Q: What does r2SCAN give for O2 Si1 in Imma?
A: The density-of-states mass of conduction electrons is 0.63 mₑ, the effective conduction band density of states (300 K) is 1.3e+19 per cm³, the energy separation between the two lowest conduction bands is 2.67 eV, the hole effective mass m_p* is 1.9 mₑ, the hole DOS mass m_dh is 4.1 mₑ and the N_V (300 K) is 2.1e+20 per cm³.

Task: estimate the r2SCAN result for Ag2Au7 in P-62m.
Answer: formation enthalpy 0.0 eV per atom

Q: What does r2SCAN+rVV10 shifted to the HSE06 gap give for the lead magnesium selenide Pb4MgSe5 in R-3m?
A: The calculated absorption onset energy minus bandgap is 0.89 eV, the threshold energy for direct absorption of 10 per micrometer is 2.18 eV, the direct-transition absorption coefficient α(589 nm) is 7.1 per μm and the ideal solar conversion efficiency of a 0.5 micron thick PV cell without phonon-assisted absorption is 12.1 %.

Task: estimate the r2SCAN result for the lanthanum nickel silicide La2Ni12Si7 in P-6.
Answer: average Bader volume per La atom 18.8 Å³, average Bader volume per Ni atom 12.4 Å³ and average Bader volume per Si atom 12.9 Å³

Task: estimate the r2SCAN result for the Mg-Sn compound Mg3Sn4 in R-3m.
Answer: free-carrier plasma frequency 9.22 eV, v_F,rms 14.8 ×10⁵ m/s, ρ_0 × λ 8.75 ×10⁻¹⁶ Ω m², minimum unscreened plasma frequency 9.11 eV, maximum plasma energy ħω_p 9.28 eV and ρλ product along the best axis 8.71 ×10⁻¹⁶ Ω m²

Task: estimate the r2SCAN result for the La-Pt-Ag compound La2PtAg in P21/m.
Answer: density of states at the Fermi energy 0.86 per eV per atom

Task: estimate the r2SCAN result for δ-Er2S3.
Answer: avg. Bader charge (Er) 1.99 e and avg. Bader charge (S) -1.32 e

Q: What does r2SCAN give for the Sc-Mg-Ni-Rh compound ScMgNiRh in F-43m?
A: The partial DOS of Sc 3d states at E_F per eV and Sc atom is 0.39, the partial DOS of Ni 3d states at E_F per eV and Ni atom is 0.31 and the partial DOS of Rh 4d states at E_F per eV and Rh atom is 0.20.

Task: estimate the r2SCAN result for Ti2VAg in P4/mmm.
Answer: K_0 114 GPa

Q: What does r2SCAN give for C2 Hf3 N1 in P-3m1?
A: The electric field gradient (EFG) V_zz at carbon nuclei is 0.29 ×10²¹ V/m², the quadrupole asymmetry parameter for carbon is 0.00, the electric field gradient (EFG) V_zz at nitrogen nuclei is -0.80 ×10²¹ V/m², the quadrupole asymmetry parameter for nitrogen is 0.00, the size of the N NMR quadrupolar coupling C_Q is 0.395 MHz and the highest NQR transition frequency for N is 0.296 MHz.

Q: What does r2SCAN+rVV10 give for the sodium lithium thallium iodide Na3Li2TlI6 in C2/m?
A: The avg. Bader charge (Na) is 0.87 e, the avg. Bader charge (Li) is 0.92 e, the avg. Bader charge (Tl) is 0.55 e and the avg. Bader charge (I) is -0.83 e.

Q: What does r2SCAN give for the barium silver arsenide Ba8Ag2As in Cm?
A: The net magnetization is 0.1 μB/atom.

Q: What does r2SCAN+rVV10 give for the barium magnesium aluminum arsenide Ba2MgAl2As4 in C2/m?
A: The shear modulus is 29.4 GPa, the Young's modulus of elasticity is 74.0 GPa, the transverse contraction ratio is 0.26, the volumetric mass density is 4.74 g/cm³, the bulk modulus of elasticity is 49.6 GPa and the universal elastic anisotropy (A_U) is 0.67.

Q: What does r2SCAN+rVV10 give for C11H15Cl2NO6 in P-1?
A: The distance to the convex hull is 274 meV/atom, the atomization energy per atom is 4.54 eV per atom and the volumetric mass density is 1.68 g/cm³.

Task: estimate the r2SCAN+U result for the cesium yttrium plutonium iodide CsYPuI6 in P312.
Answer: yttrium site moment 0.05 μB and plutonium site moment 5.62 μB

Task: estimate the r2SCAN result for CoB in Cmcm.
Answer: NN B–B separation 1.83 Å and minimum Co–B interatomic distance 2.05 Å

Q: What does r2SCAN+rVV10 give for the Sr-Sn-Bi compound Sr2Sn2Bi in Cmmm?
A: The NN Sn–Sn separation is 2.84 Å, the minimum Sn–Bi interatomic distance is 3.12 Å and the minimum Sr–Sn interatomic distance is 3.44 Å.

Q: What does r2SCAN give for Sr2Ir4InGe3 in P-4m2?
A: The hyperbolic bandwidth is 0.00 eV and the mean ε2 over 800–2500 nm (interband only, no Drude term) is 35.

Task: estimate the r2SCAN result for the calcium tantalum nitride CaTaN2 in R-3m.
Answer: shear modulus 158 GPa, Young's modulus of elasticity 381 GPa, transverse contraction ratio 0.20, volumetric mass density 8.61 g/cm³, bulk modulus of elasticity 215 GPa and universal elastic anisotropy (A_U) 0.10

Task: estimate the r2SCAN result for the lanthanum magnesium platinum germanide LaMgPt2Ge2 in P-3m1 (remark: metallic, and in good metals electrons carry most of the heat).
Answer: K/μ 2.65, longitudinal acoustic velocity 4.19 km/s, shear wave velocity 2.10 km/s, average sound velocity 2.36 km/s, Debye temperature θ_D 261 K and minimum lattice thermal conductivity 0.64 W/m·K

Task: estimate the r2SCAN+U result for the sodium lead plutonium iodide Na2PbPuI8 in P2/m.
Answer: minimum Pu–I interatomic distance 3.01 Å, minimum Na–I interatomic distance 3.08 Å and minimum Pb–I interatomic distance 3.15 Å

Q: What does r2SCAN+rVV10 give for CsAg2Cl3 in Immm?
A: The number of electrons in occupied 5p states per Cs atom is 6.0, the cesium 5p band centre (filled states only, valence band top at zero) is -7.72 eV, the number of electrons in occupied 4d states per Ag atom is 9.9, the silver 4d band centre (filled states only, valence band top at zero) is -2.31 eV, the number of electrons in occupied 3p states per Cl atom is 5.7 and the chlorine 3p band centre (filled states only, valence band top at zero) is -3.11 eV.

Task: estimate the r2SCAN+U+rVV10 result for the nickel platinum chloride NiPtCl6 in P-31c.
Answer: electric field gradient (EFG) V_zz at nickel nuclei 0.49 ×10²¹ V/m², quadrupole asymmetry parameter for nickel 0.00, size of the Ni NMR quadrupolar coupling C_Q 1.93 MHz, highest NQR transition frequency for Ni 0.967 MHz, electric field gradient (EFG) V_zz at chlorine nuclei 24.5 ×10²¹ V/m² and quadrupole asymmetry parameter for chlorine 0.61

Task: estimate the r2SCAN result for the Sc-Pt-Ga-Al compound ScPtGaAl in Amm2.
Answer: minimum Pt–Al interatomic distance 2.50 Å, minimum Pt–Ga interatomic distance 2.58 Å and minimum Sc–Pt interatomic distance 2.73 Å